* triclinic TaPaGa2Ca4O12 in #2, neutral oxygen vacancy defect (VO), O-rich growth conditions: r2SCAN formation energy 5.8 eV
* tetragonal IrCoBaAs2 in #129, neutral barium vacancy defect (VBa), Ba-rich growth conditions: r2SCAN formation energy 2.6 eV